Calculated properties

Crystal	Symmetry	Case	Functional	Remark	Surface energy per unit area [J/m²]	expt.
MoAs2 (molybdenum diarsenide)	I4/mmm, tetragonal	(100) surface plane, film thickness 8.4 Å	PBEsol	-	1.10	-
Rb2CO3 (dirubidium carbonate)	P63/mcm, hexagonal	(10-11) surface plane, film thickness 6.1 Å	MS2	doubtful: it includes the strain energy of another functional's geometry	0.23	-
Hf3NbN4(100) surface	C2/m, monoclinic	film thickness 15.5 Å	rVV10	doubtful: it includes the strain energy of another functional's geometry	2.80	-
ordered Ga0.5Al0.5N(11-20) surface	R3m, rhombohedral	film thickness 6.3 Å	LDA	doubtful: it includes the strain energy of another functional's geometry	2.30	-
TiWN(11-20) surface	P3m1, trigonal	film thickness 6.0 Å	LDA	doubtful: it includes the strain energy of another functional's geometry	3.27	-
rhombohedral Bi	R-3m	(0001) surface, 7.7 Å film	PET-MAD-S 1.6 (machine-learned potential)	-	0.16	Bi (phase not stated): mean surface energy = 0.501 J/m² (509 to 518 K)
KF (potassium fluoride)	Fm-3m, cubic	(001) surface plane, film thickness 13.5 Å	PBE	-	0.18	-
fluorite-type platinum dialuminide(111) surface	Fm-3m, cubic	film thickness 13.6 Å	MS2	doubtful: it includes the strain energy of another functional's geometry	1.37	-
CuAl7(110) surface	Pmmm, orthorhombic	film thickness 11.4 Å	EAM (force field)	-	1.00	-
ScTaMnCo	P4mm	(110) surface, 10.8 Å film	PBEsol	doubtful	2.46	-
Ga3NAs2(11-20) surface	P3m1, trigonal	film thickness 7.4 Å	PBE	doubtful: it includes the strain energy of another functional's geometry	0.15	-
ordered Sn0.5Ge0.5S0.5Se0.5(110) surface	Pmc21, orthorhombic	film thickness 8.8 Å	PBE	doubtful: it includes the strain energy of another functional's geometry	0.30	-
LaAu	Cmcm	(010) surface, 22.7 Å film	LDA	doubtful: it includes the strain energy of another functional's geometry	0.88	-
ZrNb(001) surface	P21/m, monoclinic	film thickness 22.6 Å	PBE	doubtful: it includes the strain energy of another functional's geometry	1.62	-
cubic Ag2O	Pn-3m	(111) surface, 8.3 Å film	SevenNet-l3i5 (machine-learned potential)	-	0.44	-
rock salt indium(III) nitride(110) surface	-	film thickness 9.8 Å	revPBE	doubtful: it includes the strain energy of another functional's geometry	1.24	-
CoCuAl2(110) surface	P4/mmm, tetragonal	film thickness 8.0 Å	rev-vdW-DF2	doubtful: it includes the strain energy of another functional's geometry	1.75	-
Cr3NiSb4	P-3m1	(10-10) surface, 10.3 Å film	PBEsol	-	1.09	-
InScSe3	P63/mmc	(11-20) surface, 4.3 Å film	PET-OMat-S (machine-learned potential)	-	0.17	-
TiMoN2(10-10) surface	P-3m1, trigonal	film thickness 9.8 Å	LDA	doubtful: it includes the strain energy of another functional's geometry	2.40	-
ordered HgS0.5Se0.5(10-10) surface	P63mc, hexagonal	film thickness 11.3 Å	LDA	-	0.38	-
CdAl5(001) surface	P2/m, monoclinic	film thickness 21.6 Å	PBE	-	0.81	-
TlInBi2	Pmma	(100) surface, 9.7 Å film	revPBE	doubtful: it includes the strain energy of another functional's geometry	0.16	-
rock salt lutetium monosulfide(110) surface	-	film thickness 7.5 Å	WC	-	1.30	-
zinc-blende CuCl	F-43m	(110) surface, 5.6 Å film	PBEsol	-	-0.02	-
TaW3	Fm-3m	(110) surface, 9.0 Å film	PET-OMAD-S (machine-learned potential)	-	3.33	-
CuPt-ordered In0.5Al0.5P(11-20) surface	-	film thickness 8.1 Å	LAK	doubtful: it includes the strain energy of another functional's geometry	0.82	-
chlorargyrite (silver(I) chloride)	-	(001) surface plane, film thickness 14.0 Å	PBEsol	-	0.27	-
ordered Ca0.75Sr0.25(111) surface	Pm-3m, cubic	film thickness 12.9 Å	PBEsol	-	0.47	-
SnCdTe2(11-20) surface	R-3m, rhombohedral	film thickness 8.7 Å	LDA	-	0.38	-
TiCrP(10-10) surface	P-62m, hexagonal	film thickness 16.6 Å	LDA	doubtful: it includes the strain energy of another functional's geometry	3.12	-
Zr2Al(101) surface	I4/mcm, tetragonal	film thickness 12.7 Å	LDA	doubtful: it includes the strain energy of another functional's geometry	1.89	-